{"formula": "Ga3P2Sb", "sg": "I-4m2", "case": "+0.8% biaxial strain in the (001) plane", "xc": "PET-OMat-S (machine-learned potential)", "lattice thermal conductivity (κxx + κyy + κzz)/3 at room temperature [W m-1 K-1]": 19.25, "phonon thermal conductivity perpendicular to the c-axis at room temperature [W m-1 K-1]": 22.33, "average lattice thermal conductivity of the isotopically pure crystal at room temperature [W m-1 K-1]": 19.84}
{"formula": "Ge2Pt", "sg": "Pnnm", "xc": "HSE06 hybrid DFT", "formation energy per atom [eV per atom]": -0.40}
{"formula": "BiKNb2O6", "sg": "P4mm", "xc": "HSE06 hybrid DFT", "DOS near EF (about ±0.2 eV) [states/eV per atom]": 0.310}
{"formula": "Sn2Pb3Si3", "sg": "Cmm2", "case": "-1% biaxial strain in the (001) plane", "xc": "HSE06 hybrid DFT", "mean atomic volume [A^3/atom]": 30.4}
{"formula": "CdPb3S3Se", "sg": "R3m", "xc": "PET-MAD-S 1.6 (machine-learned potential)", "mean atomic volume [A^3/atom]": 25.6}
{"formula": "AsIn7P6", "sg": "R3m", "xc": "PET-MAD-S 1.6 (machine-learned potential)", "mean atomic volume [A^3/atom]": 26.1}
{"formula": "Cd2CuGaTe4", "sg": "I-42m", "xc": "HSE06 hybrid DFT", "lowest zone-center optical phonon frequency (negative if imaginary) [cm-1]": 45.91}
{"formula": "Pb2Sn2HgS5", "sg": "Cm", "xc": "r2SCAN meta-GGA", "remark": "without LO-TO splitting", "ω_max(Γ) [cm-1]": 330}